## monoclinic ordered W0.5Mo0.5SSe (Cm), sheet, 1 layer thick
r2SCAN+D3(BJ) results
mean nearest-neighbour (NN) spacing: 2.444 Å
geometric thickness (center to center of the outermost atoms): 3.221 Å
lattice constant a: 3.236 Å
unit-cell edge length b: 5.606 Å